| Formula | Symmetry | Functional | Remark | Direction-averaged optical dielectric constant | Directionally averaged long-wavelength refractive index |
|---|---|---|---|---|---|
| monoclinic Rb2TlInO4 | #10 | r2SCAN | - | 4.206 | 2.051 |
| BaS3 | Aea2 | PBEsol | doubtful | 5.413 | 2.327 |
| trigonal SrMg5Sb4 | #164 | PBEsol | doubtful | 12.05 | 3.471 |
| monoclinic AlGa3CO4 | #9 | r²SCAN+D4 | - | 3.604 | 1.898 |